DFT results

formula	symmetry	case	method	remark	result
t-Hf<sub>0.5</sub>Zr<sub>0.5</sub>O<sub>2</sub>:La (P42/nmc) with 6.25% La on the cation sublattice and 1.56% charge-compensating V_O on the O sublattice	-	in-plane lattice fixed to the polar phase's (111) plane at -2% biaxial strain, most stable orientation of this phase, one Hf<sub>15</sub>Zr<sub>15</sub>La<sub>2</sub>O<sub>63</sub> special quasirandom structure	LDA	not checked against measurements; the tetragonal cell is distorted, and is tetragonal only on average	shortest edge of the pseudocubic cell 5.055 Å; middle edge of the pseudocubic cell 5.059 Å; longest edge of the pseudocubic cell 5.165 Å
ReO<sub>2</sub>H⁺ formation from gas-phase ReO<sub>3</sub>H (e⁻ + ReO<sub>3</sub>H → ReO<sub>2</sub>H⁺ + O + 2e⁻)	-	-	r2SCAN-D4//ωB97X-D3(BJ)	not checked against measurements	thermochemical threshold energy at 0 K 16.25 eV
bare Cu(111) surface	-	full inhibitor layer of benzenethiol (bound by PhSH → C6H5S* + ½ H2), 1.48 nm² slab cell, inhibitor loading 5.4 molecules/nm²	RPBE//r2SCAN+rVV10	r2SCAN+rVV10 missed its lab check on layers' densities and losses; the full layer is bonded otherwise than a lone molecule	mean reaction energy per molecule 0.44 eV; reaction energy of putting back the most weakly held molecule 1.83 eV
the aqueous cleavage of the Si-Ge bond of SiH(GeH3)F-GeH3 (a cluster model of SiGe) by HF2⁻	-	3 further explicit waters, etchant at 1 mol/L, associative path	r2SCAN-D4/SMD//B3LYP-D4	this method missed its lab check; rough, as its top isn't a saddle; B3LYP-D4 and ωB97M-V disagree, so the saddle may be misplaced; ωB97M-V's barriers for Ge and SiGe are far above those from measured etch rates	Gibbs energy barrier at 25 °C (largest rise from the reactants or any minimum reached first) 48.3 kJ/mol; log10 of the Eyring rate per bond in s⁻¹ (25 °C, 1 mol/L of etchant) 4.3
amorphous In-Ga-O with In:Ga = 1:2	-	H atom (of a hydroxyl; nearest O at 0.969 and 2.43 Å; its O has Ga at 2.08 Å (which has 6 O), Ga at 2.09 Å (6 O), In at 2.26 Å (4 O)) at interstitial H (charge -1; as a hydroxyl; nearest metals Ga at 2.3 Å, Ga at 2.5 Å, In at 2.7 Å, Ga at 2.9 Å and In at 3.1 Å)	LAK on r2SCAN geometries	such values missed their lab check, which had only other elements; a learned potential made the glass; metals trap two of the electrons, and in HSE06 such forms are almost never as stable as charge +1	quadrupole coupling C_Q of ²H 0.293 MHz; field-gradient asymmetry η 0.01
Co(0001) with adsorbed C<sub>6</sub>H<sub>6</sub>	-	-	RPBE//rev-vdW-DF2	the same calculation in rev-vdW-DF2 missed its lab check	adsorption energy (negative if bound) 0.24 eV; formation energy (against CH4(g) and H2(g)) 7.24 eV
a-Al<sub>2</sub>O<sub>3</sub> (7.2 OH/nm²)	-	reaction MoCl5 → MoCl4* + Cl* at a full inhibitor layer of methanesulfonic acid (bound by MeSO3H + OH* → CH3SO3* + H2O; 3.6 per nm²), slab cell with a surface area of 1.11 nm²	optB88-vdW//r2SCAN+rVV10	not checked against measurements; one patch of a glass that a learned potential made; the slab has a lower form	transition-state energy (relative to the separated reactants) 1.47 eV; activation barrier (from the adsorbed state) 2.62 eV; shift of the transition-state energy by the inhibitor (inhibited less uninhibited surface, each at its best site) 3.05 eV
amorphous SiO<sub>2</sub> with 4.1 F/nm²	-	A = 1.45 nm² per surface cell	r2SCAN+rVV10	one edge is a state of the slab's back; one patch of a glass that a learned potential made	highest occupied level of the slab (relative to vacuum) -9.01 eV; lowest unoccupied level of the slab (relative to vacuum) -2.44 eV
AlN(10-10) with one NH<sub>2</sub> on each surface Al atom and one H on each surface N atom	-	Mo atom (in ClMoO2; bonded to 2 O and Cl, and to 2 N of the surface) of the adsorbed product of the step N-H* + MoO2Cl2 → N-MoO2Cl* + HCl, surface coverage 1.08 nm⁻²	r2SCAN+rVV10	the product may have lower forms	shortest bond length Mo-O 1.69 Å; longest bond length Mo-O 1.73 Å; bond length Mo-Cl 2.38 Å; shortest bond length Mo-N (to the surface) 1.93 Å; longest bond length Mo-N (to the surface) 2.30 Å; height above the adsorbate-free surface's top heavy atom 1.2 Å
the reaction SiF3I* → SiF2I* + F* on Co/Si-terminated CoSi(100)	-	-	harmonic transition-state theory on r2SCAN+rVV10//rev-vdW-DF2	the same calculation in rev-vdW-DF2 missed its lab check on barriers; the path may rise further; only an estimate, as no saddle converged; the slab's lower magnetic state isn't used	log10 of the forward rate constant in s⁻¹ (200 °C) 5.0; log10 of the forward rate constant in s⁻¹ (300 °C) 6.2; log10 of the forward rate constant in s⁻¹ (400 °C) 7.1; log10 of the backward rate constant in s⁻¹ (300 °C, per site at unit coverages) -2.2; log10 of the reaction probability per collision from the gas (300 °C) -3.0
In-Ga-Zn oxide (amorphous, 10:1:1 metal atomic ratio)	-	O atom (bonded to 3 In; 3.93 Å from the defect) at interstitial H (charge -1; as H on metal; nearest metals In at 1.9 Å, In at 2.2 Å, In at 2.5 Å, In at 3.4 Å and In at 3.6 Å)	r2SCAN	not checked against measurements; a learned potential made the glass; usually not the lowest form at this charge; includes a lasting rearrangement of the glass; without the cell's charged background, about 0.2 eV higher per unit of positive charge; with the core hole its sign may differ	initial-state O 1s binding-energy shift (relative to its element's mean in the defect-free film) -0.42 eV; initial-state O 1s binding-energy shift (relative to the same atom without the defect) 0.17 eV
Σ3 (77-5)/(-1 -1 11)[1-10] asymmetric tilt GB in B1-TiN	-	-	r2SCAN	-	radius of the largest interstitial hole, to the nearest nucleus 2.00 Å
amorphous In-Ga-O with In:Ga = 1:1	-	Ga atom (bonded to 4 O; 2.74 Å from the defect) at an O vacancy holding two H (charge +2; as one H on metal and a hydroxyl; the missing O was bonded to 1 In and 2 Ga; nearest metals Ga at 1.6 Å, In at 2.1 Å, Ga at 2.7 Å, Ga at 3.0 Å and In at 3.2 Å)	r2SCAN	not checked against measurements; a learned potential made the glass; without the cell's charged background, about 0.2 eV higher per unit of positive charge; with the core hole its sign may differ	initial-state Ga 1s binding-energy shift (relative to its element's mean in the defect-free film) 0.16 eV; initial-state Ga 1s binding-energy shift (relative to the same atom without the defect) 0.34 eV
amorphous In-Si-O (In:Si = 5:1)	-	-	HISS	a learned potential made the glass; not checked against measurements; larger cells give narrower gaps	theoretical gap with tail states 3.33 eV
cubic indium arsenide	F-43m	tantalum on the indium site (Ta<sub>In</sub>), 1×10²⁰ cm⁻³ of defects in the +2 charge state, neglecting phonon-carrier scattering	HSE06 (partly with r2SCAN force constants) + T-matrix and Boltzmann transport	the same calculation in r2SCAN missed its lab check on dopants that give free carriers; the defect's scattering is probably a little low; the change in the bonds probably reaches beyond the atoms calculated; from a small supercell, whose images affect the defect strongly	mean phonon-defect scattering rate (0.5 THz) 0.16 ns⁻¹; mean phonon-defect scattering rate (1 THz) 6.3 ns⁻¹; mean phonon-defect scattering rate (1.5 THz) 46 ns⁻¹; mean phonon-defect scattering rate (2 THz) 61 ns⁻¹
reaction Mo(CH2CHCH2)Cp(CO)2(g) + 8 H2O(g) → Mo(s) + 10 CO(g) + 13 H2(g)	-	-	RPBE//rev-vdW-DF2	this method missed its lab check, putting depositions too far uphill	electronic reaction energy 13.47 eV; reaction free energy with each gas at 1 bar (200 °C) 1.68 eV; reaction free energy with each gas at 1 bar (300 °C) -0.17 eV; reaction free energy with each gas at 1 bar (400 °C) -2.05 eV
InP (indium phosphide)	F-43m	B substituting for In at an intrinsic stacking fault (ISF) on (111), net charge 0, measured from its energy on the bulk site	HSE06 on r2SCAN geometries (VASP)	not checked against measurements	site energy (0.4 Å from the fault's middle towards the cation face, in hexagonal stacking) 0.029 eV; site energy (3.0 Å from the fault's middle towards the anion face, in hexagonal stacking) 0.057 eV; site energy (3.9 Å from the fault's middle towards the cation face, in cubic stacking) -0.017 eV
aqueous-phase Si–N bond breaking by HF in silicon nitride modeled by the Si(NHSiH<sub>3</sub>)(OH)<sub>2</sub>-NHSiH<sub>3</sub> cluster	-	3 additional explicit water molecules, 1 M etchant, associative mechanism	LC-ωPBE-D3(BJ)/SMD//B3LYP-D4	this method missed its lab check; another path, with a much lower barrier, may be taken instead; ωB97M-V's Si-N barriers are far below those from measured etch rates	Gibbs energy barrier at 25 °C (largest rise from the reactants or any minimum reached first) 53.7 kJ/mol; log10 of the Eyring rate per bond in s⁻¹ (25 °C, 1 mol/L of etchant) 3.4
hcp Ru(11-20) surface with a single N adatom per surface supercell	-	lateral cell area of 80 Å²	LAK + Boltzmann transport	the same calculation in r2SCAN missed its lab check	diffuseness 1 - p of electron scattering (share of drift momentum lost, 0 if specular) 0.798; added resistivity times thickness per surface of a thick film (averaged over current directions) 6.13 μΩ cm nm; added resistivity times thickness per surface of a thick film (current along [0001]) 3.07 μΩ cm nm; added resistivity times thickness per surface of a thick film (current along [1-100]) 9.19 μΩ cm nm; diffuse-scattering cross-section per defect 12.2 Å²; rise in resistivity times thickness over the clean surface's, scaled to one defect per nm² 0.93 μΩ cm nm
fluorinated bixbyite In<sub>2</sub>O<sub>3</sub>(111), F areal density 3.4 × 10¹⁴ cm⁻²	-	reaction InI* + F* + HI(g) → InI2* + HF(g) at a top In atom (originally bonded to 3 O and 3 F), A = 1.78 nm² per surface cell	HSE06-D3(BJ)//r2SCAN+rVV10	not checked against measurements; a state may be metastable	reaction energy of the ligand's uptake -0.75 eV
V_O near the a-Al<sub>2</sub>O<sub>3</sub>/a-InGaZn<sub>4</sub>O<sub>7</sub> interface	-	at a depth of 2.2 Å in amorphous InGaZn<sub>4</sub>O<sub>7</sub> from interface 1, 4-fold coordinated by Zn	HSE06	one site in one model; this method missed its lab check	isotropic Zn-67 hyperfine coupling of the atom with the most spin (charge state +1) 183.2 MHz
a free-standing (-111) film of 6 cation layers cut from monoclinic (P21/c) HfO2	-	bare, doped with 2 Lu for Hf and 1 O vacancy per 44 Å² cell, dopants in the second cation layer	r2SCAN+rVV10	not checked against measurements	mean effective coordination number of Lu 6.6; mean bond length of Lu 2.240 Å; mean Bader charge of Lu 2.13 e; shortest distance from Lu to Lu 3.59 Å; shortest distance from Lu to O vacancy 3.43 Å; mean change in the bond vectors far from the dopants 0.06 Å
electron-impact ion-pair formation from gas-phase RuF(OH) yielding RuF⁺ and OH⁻	-	-	r2SCAN-D4//ωB97X-D3(BJ)	not checked against measurements	thermochemical threshold energy at 0 K 10.82 eV
W/o-Hf<sub>0.5</sub>Zr<sub>0.5</sub>O<sub>2</sub>/W stack in short circuit ((001)-oriented Pca2_1 film, (110)-oriented metal)	-	8 cation planes thick, ordered alloy, bcc W strained to fit the film, abrupt single-domain model, polarization counted from cubic fluorite, with 1/2 O removed for each outermost cation at its top interface, polarized toward the top interface, at the interface that the polarization points away from	r2SCAN+rVV10	not checked against measurements	areal density of contacts from the film's Hf to the electrode's W 15.1 per nm²; shortest length of contacts from the film's Hf to the electrode's W 2.94 Å; mean length of contacts from the film's Hf to the electrode's W 3.51 Å
zinc-blende GeSi	-	vacant silicon site (Va<sub>Si</sub>), an ordered alloy, charge -2, spin 1, about C3v symmetry, nucleus: Ge with 4 Si at 2.40 to 2.41 Å, 4.1 Å from the atom with the most spin, mean of 3 alike	HSE06	the ground state is unsure	net spin on the atom (in its Voronoi cell) 0.024 electrons; net s spin on the atom (in its PAW sphere) 0.002 electrons; net p spin on the atom (in its PAW sphere) 0.012 electrons; net d spin on the atom (in its PAW sphere) 0.001 electrons
In-Ga-Zn oxide (amorphous, 2:1:1 metal atomic ratio)	-	In atom (bonded to 6 O; 2.82 Å from the defect) at interstitial H (charge +1; as a hydroxyl; nearest metals Zn at 2.5 Å, Ga at 2.5 Å, In at 2.6 Å, Ga at 2.7 Å and In at 2.8 Å)	LAK on r2SCAN geometries	such values missed their lab check, which had only other elements; a learned potential made the glass; the sign means little, as η is near 1	quadrupole coupling C_Q of ¹¹⁵In -99 MHz
t-Hf<sub>0.5</sub>Zr<sub>0.5</sub>O<sub>2</sub>:Mn (P42/nmc) with 9.38% Mn on the cation sublattice and 4.69% charge-compensating V_O on the O sublattice	-	zero stress, one Zr<sub>15</sub>Hf<sub>14</sub>Mn<sub>3</sub>O<sub>61</sub> special quasirandom structure (SQS)	r2SCAN	not checked against measurements; the tetragonal cell is distorted, and is tetragonal only on average; an electronic state is unsure	theoretical band gap (counting any defect levels) 2.32 eV
cleavage of hydrogen from surface-bound CH<sub>3</sub>, with CH<sub>2</sub> and H both staying adsorbed, on θ-CuAl<sub>2</sub>(001) terminated by aluminum	-	-	RPBE//rev-vdW-DF2	-	activation barrier from the adsorbed reactant 1.64 eV
the gas-phase dissociative ionization e⁻ + MoClBr4 → MoClBr3 + Br⁺ + 2 e⁻	-	-	CCSD(T)//ωB97X-D3(BJ)	not checked against measurements; some of this molecule's thresholds have a large triples correction	thermochemical threshold energy at 0 K 12.93 eV
AlMe3 adsorbed on hydroxylated tetragonal SrTiO3(001), SrO-ended, with 3.3 OH that bridge two Sr and 3.3 lattice OH per nm²	-	associative (non-dissociative) adsorption at 0.83 nm⁻²	rev-vdW-DF2//r2SCAN+rVV10	not checked against measurements; the real surface's reconstruction is left out; counts from the monomer, though the vapour can be largely dimers; the surface is metastable, as it has a lower form; a bond of the surface opens	adsorption energy (negative if bound) -2.21 eV
RuAl	Pm-3m	Fe on Ru's site at the antiphase boundary on (110), with a shift of 1/2[1-11], after sliding sideways from the ideal structure	r2SCAN	-	distance from Fe to its nearest atom (on the site nearest the fault plane) 2.555 Å; distance from Fe to its nearest atom (far from the fault) 2.671 Å; relaxation volume (far from the fault) 0.4 Å³
CH<sub>3</sub>O overlayer on CoAl(110) with both Al and Co exposed	-	lateral cell area: 0.91 nm²	rev-vdW-DF2	-	work function (6.6 per nm²) 2.61 eV; mean Bader charge per adsorbate (6.6 per nm²) -0.87 e; work function (7.7 per nm²) 2.49 eV; mean Bader charge per adsorbate (7.7 per nm²) -0.87 e; work function (8.8 per nm²) 2.35 eV; mean Bader charge per adsorbate (8.8 per nm²) -0.87 e